[HISS] an O vacancy in amorphous In-Zn oxide (In:Zn = 1:5), 150-atom sample no. 5 (remark: a learned potential made the glass; not checked against measurements): defect level +2/0 below EC (positive = below the CBM), with each charge state at its minimum-energy site = 0.22 eV
[DD-PBE0] H interstitial defect in amorphous InGaZnO4, 168-atom sample no. 7 (remark: a learned potential made the glass; not checked against measurements): +1/-1 charge-state transition level measured downward from the CBM (each charge at its preferred site, non-hydride configurations excluded at -1) = -0.44 eV, defect level +1/-1 below EC (positive = below the CBM), with each charge state at its minimum-energy site = -0.09 eV
[HSE06 hybrid DFT] F on O's site in amorphous Ga-Zn oxide (Ga:Zn = 2:1), at an O site originally bonded to Ga at 1.84 Å, Ga at 1.86 Å, Ga at 1.89 Å (remark: a learned potential made the glass; not checked against measurements; one site in one model; includes a lasting rearrangement of the glass): Ec − ε(+/−) = -0.37 eV
[HSE06 hybrid DFT] interstitial oxygen in amorphous indium gallium oxide (In:Ga = 2:1), at a site where it rests at charge 0 as a peroxide ion, with O bonded to In at 2.15 Å, In at 2.15 Å, and O bonded to Ga at 1.93 Å, In at 2.30 Å (remark: a learned potential made the glass; not checked against measurements, and a related check on crystals missed; a single hole may be bound too weakly; one site in one model): Ec − ε(0/−) = -0.04 eV, Ec − ε(−/2−) = 1.07 eV, ε(0/−) − Ev = 2.58 eV, ε(−/2−) − Ev = 1.47 eV
[HISS] N occupying the oxygen site in amorphous 4:1:1 In-Ga-Zn oxide, at an O site originally bonded to In at 2.05 Å, In at 2.18 Å, In at 2.26 Å, In at 2.46 Å (remark: a learned potential made the glass; not checked against measurements, and a related check on crystals missed; a single hole may be bound too weakly; one site in one model): Ec − ε(+/0) = 1.23 eV, Ec − ε(0/−) = 0.44 eV, ε(+/0) − Ev = 1.87 eV, ε(0/−) − Ev = 2.65 eV
[DD-PBE0] N_O in amorphous Ga-Zn oxide (Ga:Zn = 1:1), at an O site originally bonded to Ga at 1.84 Å, Ga at 1.86 Å, Zn at 1.94 Å (remark: a learned potential made the glass; not checked against measurements, and a related check on crystals missed; one site in one model): Ec − ε(+/−) = 1.66 eV, ε(+/−) − Ev = 2.15 eV
[HISS] F on O's site in amorphous In-Zn oxide (In:Zn = 1:3), at an O site originally bonded to Zn at 1.96 Å, Zn at 1.96 Å, Zn at 1.99 Å, In at 2.18 Å (remark: a learned potential made the glass; not checked against measurements; one site in one model; may include the glass's own relaxation): Ec − ε(+/−) = -1.33 eV
[HSE06 hybrid DFT] an O vacancy holding one H in amorphous In-Ga-Zn oxide (In:Ga:Zn = 1:1:2), mean over sites (remark: a learned potential made the glass; not checked against measurements; the RPA puts such levels lower in energy; some of its traps are shallow in r2SCAN, and may ionise in a larger cell): Ec − ε(+/−) = -0.55 eV, depth of the ε(+1/-1) transition level below the CBM, after any downhill hop at each charge = -0.70 eV
[HSE06 (relaxed in HSE06)] N occupying the oxygen site in amorphous 5:1:6 In-Ga-Zn oxide, at an O site originally bonded to Zn at 2.02 Å, In at 2.14 Å, Zn at 2.24 Å, In at 2.36 Å (remark: a learned potential made the glass; not checked against measurements, and a related check on crystals missed; the RPA puts such levels lower in energy; one site in one model): Ec − ε(+/−) = 0.27 eV
[DD-PBE0] a-In-Ga-Zn-O (In:Ga:Zn = 2:1:3) containing an O_i defect, at a site where it rests at charge 0 as a peroxide ion, with O bonded to Ga at 1.91 Å, In at 2.38 Å, and O bonded to Zn at 2.01 Å, Zn at 2.02 Å, Zn at 2.15 Å (remark: a learned potential made the glass; not checked against measurements, and a related check on crystals missed; a single hole may be bound too weakly; one site in one model; includes a lasting rearrangement of the glass): Ec − ε(0/−) = 0.48 eV, Ec − ε(−/2−) = 1.76 eV, ε(0/−) − Ev = 2.42 eV, ε(−/2−) − Ev = 1.14 eV
[HISS] N on O's site in amorphous In-Ga oxide (In:Ga = 3:1), at an O site originally bonded to Ga at 1.93 Å, Ga at 1.93 Å, In at 2.13 Å (remark: a learned potential made the glass; not checked against measurements, and a related check on crystals missed; a single hole may be bound too weakly; one site in one model): Ec − ε(+/0) = 0.77 eV, Ec − ε(0/−) = 0.84 eV, ε(+/0) − Ev = 2.46 eV, ε(0/−) − Ev = 2.38 eV
[HSE06 (relaxed in HSE06)] N on O's site in amorphous In-Ga-Zn oxide (In:Ga:Zn = 3:1:1), at an O site originally bonded to Zn at 2.07 Å, In at 2.12 Å, In at 2.16 Å, In at 2.22 Å (remark: a learned potential made the glass; not checked against measurements, and a related check on crystals missed; one site in one model): Ec − ε(+/0) = 0.52 eV, Ec − ε(0/−) = 1.18 eV, ε(+/−) − Ev = 1.53 eV, ε(+/0) − Ev = 1.86 eV, ε(0/−) − Ev = 1.21 eV
[HSE06 hybrid DFT] Cl occupying the oxygen site in amorphous 4:2:3 In-Ga-Zn oxide, at an O site originally bonded to In at 2.05 Å, In at 2.10 Å, In at 2.11 Å (remark: a learned potential made the glass; not checked against measurements; one site in one model; in a larger cell the conduction band may take its electrons; includes a lasting rearrangement of the glass): Ec − ε(+/−) = -0.79 eV
[DD-PBE0] (O2)_i in amorphous In–Ga–Zn–O (In:Ga:Zn = 5:1:3), at a site beside a void where it rests at charge 0 as a triplet O2 molecule, with O bonded to no metal, and O bonded to In at 2.59 Å (remark: a learned potential made the glass; not checked against measurements, and a related check on crystals missed; one site in one model): Ec − ε(0/2−) = 0.44 eV, Ec − ε(0/−) = 0.73 eV, Ec − ε(−/2−) = 0.15 eV
[DD-PBE0] nitrogen-on-oxygen substitutional defect in In2O3 (amorphous), at an O site originally bonded to In at 2.12 Å, In at 2.15 Å, In at 2.17 Å, In at 2.47 Å (remark: a learned potential made the glass; not checked against measurements, and a related check on crystals missed; a single hole may be bound too weakly; one site in one model): Ec − ε(0/−) = 0.70 eV, ε(0/−) − Ev = 1.96 eV
[HSE06 (relaxed in HSE06)] N occupying the oxygen site in amorphous 1:3:2 In-Ga-Zn oxide, at an O site originally bonded to Ga at 1.87 Å, Ga at 1.87 Å, Ga at 1.88 Å (remark: a learned potential made the glass; not checked against measurements, and a related check on crystals missed; the RPA puts such levels lower in energy; one site in one model): Ec − ε(+/−) = 1.45 eV
[HSE06 hybrid DFT] Cl on O's site in amorphous In-Ga oxide (In:Ga = 1:1), at an O site originally bonded to Ga at 1.98 Å, Ga at 2.04 Å, In at 2.16 Å, In at 2.54 Å (remark: a learned potential made the glass; not checked against measurements; one site in one model; in a larger cell the conduction band may take its electrons): Ec − ε(+/−) = -1.22 eV
[DD-PBE0] N_O in amorphous In-Zn oxide (In:Zn = 2:1), at an O site originally bonded to Zn at 1.98 Å, In at 2.12 Å, In at 2.12 Å, In at 2.59 Å (remark: a learned potential made the glass; not checked against measurements, and a related check on crystals missed; one site in one model): Ec − ε(+/−) = 0.79 eV, ε(+/−) − Ev = 1.75 eV
[HISS] self-trapped holes (a peroxide at charge +2) in amorphous In-Zn oxide (In:Zn = 5:1), on atoms within a few Å of an O site at the top of the valence band, originally bonded to Zn at 1.97 Å, Zn at 1.99 Å, In at 2.11 Å, In at 2.28 Å (remark: a learned potential made the glass; not checked against measurements, and a related check on crystals missed; a single hole may be bound too weakly; one site in one model): Ec − ε(2+/+) = 0.83 eV, Ec − ε(+/0) = 1.82 eV, ε(2+/+) − Ev = 1.81 eV, ε(+/0) − Ev = 0.82 eV
[HSE06 (relaxed in HSE06)] N on O's site in amorphous In-Ga-Zn oxide (In:Ga:Zn = 1:4:1), at an O site originally bonded to Zn at 1.96 Å, Zn at 1.98 Å, Ga at 2.02 Å, In at 2.17 Å (remark: a learned potential made the glass; not checked against measurements, and a related check on crystals missed; one site in one model; includes a lasting rearrangement of the glass): Ec − ε(+/0) = 0.62 eV, ε(+/−) − Ev = 2.04 eV, ε(+/0) − Ev = 2.42 eV
[DD-PBE0] interstitial H in amorphous In-Ga oxide (In:Ga = 1:2), 180-atom sample no. 2 (remark: a learned potential made the glass; not checked against measurements): +1/-1 charge-state transition level measured downward from the CBM (each charge at its preferred site, non-hydride configurations excluded at -1) = -0.34 eV, defect level +1/-1 below EC (positive = below the CBM), with each charge state at its minimum-energy site = 0.11 eV
[HSE06 hybrid DFT] N on O's site in amorphous Ga-Zn oxide (Ga:Zn = 5:1), at an O site originally bonded to Ga at 1.80 Å, Ga at 1.83 Å, Zn at 2.03 Å (remark: a learned potential made the glass; not checked against measurements, and a related check on crystals missed; a single hole may be bound too weakly; one site in one model): Ec − ε(+/0) = 1.40 eV, Ec − ε(0/−) = 1.52 eV, ε(+/0) − Ev = 2.10 eV, ε(0/−) − Ev = 1.98 eV
[HSE06 (relaxed in HSE06)] N_O in amorphous In-Ga oxide (In:Ga = 1:5), at an O site originally bonded to Ga at 1.89 Å, Ga at 1.93 Å, Ga at 2.06 Å, Ga at 2.28 Å (remark: a learned potential made the glass; not checked against measurements, and a related check on crystals missed; the RPA puts such levels lower in energy; one site in one model; includes a lasting rearrangement of the glass): Ec − ε(+/−) = 1.45 eV
[r2SCAN meta-GGA] interstitial O in amorphous In-Ga-Zn oxide (In:Ga:Zn = 2:3:1), at a site where it rests at charge 0 as a peroxide ion, with O bonded to Ga at 1.93 Å, In at 2.18 Å, In at 2.41 Å, and O bonded to Ga at 2.04 Å, Ga at 2.25 Å (remark: a learned potential made the glass; not checked against measurements, and a related check on crystals missed; the RPA puts such levels lower in energy; one site in one model): Ec − ε(0/2−) = 1.06 eV